HfO2 (space group Pca21), N on O's site, charge 0, spin 1/2, on the O site with 3 Hf at a mean 2.10 Å, about C1 symmetry, nucleus: Hf with 1 N at 2.10 Å and 6 O at 2.11 to 2.24 Å, 2.1 Å from the atom with the most spin / r2SCAN on HSE06 geometries (remark: the electron may be partly the host's own; the isotropic part lacks core polarization) / A_iso(¹⁷⁷Hf) -28.7 MHz / axial hyperfine constant b of hafnium-177 with A∥ = a + 2b 0.63 MHz